[rev-vdW-DF2] CCHCHC(CC)CC adsorbed on the Ru(10-11) surface: shortest C-Ru distance (adsorbate C, surface Ru) = 2.02 Å, d_max(C-C) within the adsorbate = 1.50 Å